optB86b-vdW predicts that a Sb atom occupying a Ta lattice site (site 1 of 2) in trigonal Ta2WMoS8 (space group P3m1, trigonal) (1/6 substitution) has an electronic DOS in a window of about ±0.4 eV centered on the Fermi energy of 0.299 states/eV per atom.